Simulation summary

cubic Ir-Al compound IrAl (Pm-3m), Ni diffusing by the vacancy mechanism, on the Ir sublattice, in a pair with one Ir vacancy by PBEsol on r²SCAN geometries (remark: not checked against measurements; an upper bound; activation energies built on it missed their lab check) => migration barrier (in all three dimensions) 4.38 eV, top of the highest hop in which the guest moves (above the lowest guest-vacancy pair) 2.45 eV